According to r2SCAN+rVV10, a top La atom (originally bonded to 9 F) carrying 1 OH (the surface has 1 F fewer) on LaF₃ (0001) (1.33 nm² cell) has a q_Bader(La) of 2.38 e, a total ligand charge by Bader partitioning of -0.74 e, an outward shift of the La atom of 0.00 Å, a shortest surface bond of the La atom of 2.42 Å and a number of surface atoms still bonded to the La atom of 8.